With MACE-MPA-0+D3(BJ) (machine-learned potential), we obtain for InGaPAs (Pmm2) (+1.5% biaxial strain in the (001) plane) an energy relative to the unstrained cell of 2.592 meV/atom and a mean in-plane stress, positive in tension of 1.126 GPa.

With GW (G0W0@PBE), we obtain for rutile TiO2 (P42/mnm) (+1.5% biaxial strain in the (001) plane) a calculated smallest direct gap of 3.314 eV. When unstrained TiO2 (rutile, P42/mnm) is measured, the smallest direct gap is 3.2 eV.